Compound	Case	Functional	Remark	Initial-state O 1s core-level binding energy shift relative to the O average in the defect-free film [eV]	Defect-induced initial-state shift in the O 1s binding energy of the same atom [eV]
low-density amorphous InGaZnO4 (4.75 g/cm³)	O atom (bonded to 3 In; 3.95 Å from the defect) at interstitial H (charge -1; as a hydroxyl; nearest metals Ga at 2.5 Å, Zn at 2.5 Å, Ga at 2.9 Å, Zn at 2.9 Å and Zn at 3.2 Å)	r2SCAN	not checked against measurements; a learned potential made the glass; metals trap two of the electrons, and in HSE06 such forms are almost never as stable as charge +1; includes a lasting rearrangement of the glass; without the cell's charged background, about 0.2 eV higher per unit of positive charge; with the core hole its sign may differ	-0.30	-0.31